Calculated properties

According to r2SCAN+rVV10, the reaction MoO2Cl2 → MoO2Cl2(Cl)* (in which the surface's Si-Cl bond parts, with what it took from the surface in brackets) on Cl-passivated Si(100)-2×1 with each dimer atom bonded to one Cl (supercell area of 1.18 nm²) (remark: this method missed its lab check on barriers) has an activation barrier (from the adsorbed state) of 0.44 eV and a transition-state energy (relative to the separated reactants) of 0.14 eV.

At the RPBE//r2SCAN+rVV10 level, the etch step (*O)2SiF2 + HCl(g) → (*O)SiClF2 + *OH (HCl breaking the Si-O back bond; once the site has reacted with 1 HF) on (101) face of low cristobalite (SiO₂) bearing 4.9 F atoms per nm² (in-plane cell area of 1.63 nm²) (remark: r2SCAN+rVV10 missed its lab check on barriers) shows an activation barrier (from the adsorbed state) of 1.53 eV, a transition-state energy (relative to the separated reactants) of 1.64 eV, a reverse barrier of 0.86 eV and an overall barrier (largest rise from any state to a later one) of 1.64 eV.

According to r2SCAN+rVV10, the reaction SiH2Cl2(g) → SiHCl2* + H* (dissociative adsorption; SiHCl2 goes to the Ge atom and H to the Si atom) at the two atoms of one dimer (bare Si and bare Ge) on clean (001) surface of silicon with 2×1 periodicity (surface supercell of 2.36 nm²) (remark: this method missed its lab check on barriers) has an activation barrier (from the adsorbed state) of 0.34 eV, a transition-state energy (relative to the separated reactants) of -0.17 eV, a reverse barrier of 1.90 eV and an overall barrier (largest rise from any state to a later one) of 0.34 eV.

According to ωB97M-V//r2SCAN+rVV10, the reaction N-BCl2* + NH3 + NH3 → N-BCl(NH2)* + NH3·HCl (co-reactant's ligand exchange; following N-H* + BCl3 → N-BCl2* + HCl; the grafted B is bonded to one NH of the surface) on β-Si₃N₄(0001) substrate with reactive-site densities of 6.0 NH₂/nm² and 6.0 NH/nm² (surface supercell of 1.50 nm²) (remark: r2SCAN+rVV10 missed its lab check on barriers) has an activation barrier (from the adsorbed state) of 0.58 eV, a transition-state energy (relative to the separated reactants) of -0.76 eV and a reverse barrier (from the adsorbed products) of 0.63 eV.

According to optB88-vdW//r2SCAN+rVV10, the reaction AlMe2(OiPr) → C5H12AlO* + H* (by C-H scission; AlMe2(OiPr) = isopropoxodimethylaluminium) on bare Co(0001) (0.84 nm² cell) (remark: r2SCAN+rVV10 missed its lab check on barriers) has an activation barrier (from the adsorbed state) of 0.43 eV and a transition-state energy (relative to the separated reactants) of -1.26 eV.